Simulation summary

Task: estimate the r²SCAN+rVV10 result for the reaction SiHCl3(g) → SiHCl2* + Cl* (dissociative adsorption; SiHCl2 goes to the Ge atom and Cl to the Si atom) at two neighbouring rebonded atoms at a step's foot (bare Si and bare Ge) on otherwise H-covered Si(001)-2×1 with rebonded SB steps (4.73 nm² cell).
Answer: R(Si-Ge) in the transition-state geometry, new bond 3.05 angstrom, R(Cl-Si) in the transition-state geometry, new bond 2.51 angstrom, transition-state interatomic distance of the Si–Cl bond broken in the reaction 2.16 angstrom and lower bound on the imaginary vibrational wavenumber of the transition state 97 cm⁻¹

Q: What does r²SCAN+rVV10 give for the reaction Si3H8(g) → SiH(SiH3)2* + H* (dissociative adsorption) at the two atoms of one dimer (bare Ge and bare Ge) on bare Ge(001)-2×1 surface (2.56 nm² cell)?
A: The R(Si-Ge) in the transition-state geometry, new bond is 2.80 angstrom, the R(H-Ge) in the transition-state geometry, new bond is 1.72 angstrom, the transition-state interatomic distance of the Si–H bond broken in the reaction is 1.72 angstrom and the lower bound on the imaginary vibrational wavenumber of the transition state is 154 cm⁻¹.